Computed values

1. wurtzite GaN [P63mc], Fe on Ga's site next to interstitial Li, charge 0, spin 2, about Cs symmetry, nucleus: Fe with 4 N at 1.97 to 2.15 Å and 1 Li at 2.33 Å, part of the defect and with the most spin: HSE06 (remark: transition-metal guests' couplings missed their lab check; the orbital term is left out, and may be large) ⁵⁷Fe Fermi contact coupling -11.6 MHz, anisotropic ⁵⁷Fe hyperfine coupling constant b (A∥ = a + 2b) 5.78 MHz